DFT results

- MgGa2Te4 (R-3m): r2SCAN+D3(BJ) length of lattice vector a 4.214 Å, c lattice constant 41.85 Å, theoretical density 5.216 g/cm^3, average nearest-neighbor distance ⟨dNN⟩ 2.625 Å
- Ba4N2HI (R-3m), uniaxial [0001] strain of +2.25%: r2SCAN length of lattice vector a 4.096 Å, c lattice constant 46.68 Å, theoretical density 5.180 g/cm^3, average nearest-neighbor distance ⟨dNN⟩ 2.941 Å, minimum first-shell distance around I 3.672 Å, longest I bond length in the first coordination shell 3.672 Å